DFT results

Formula & System & Method & Remark & Result \\
\hline
amorphous form of Ga$_2$O$_3$ & Ga atom (neighbours O at 1.83, 1.86 and 1.87 Å; H at 1.63 Å; nearest metal Ga at 3.09 Å; 1.63 Å from the defect) at interstitial H (charge -1; as H on metal; nearest metals Ga at 1.6 Å, Ga at 1.8 Å, Ga at 3.3 Å, Ga at 3.3 Å and Ga at 3.4 Å) & LAK on r²SCAN geometries & such values missed their lab check; a learned potential made the glass; usually not the lowest form at this charge & ⁷¹Ga quadrupole coupling C_Q (eQV_zz/h) 14.6 MHz; EFG asymmetry parameter η 0.42 \\
non-crystalline Ga-Zn oxide of metal composition Ga:Zn = 5:1 & Ga atom (bonded to 4 O at 1.81 to 1.86 Å) (the higher in coupling of 2 such), defect-free, quenched sample 4 & r²SCAN with semicore states & such values missed their lab check; a learned potential made the glass & ⁷¹Ga quadrupole coupling C_Q (eQV_zz/h) -20.6 MHz \\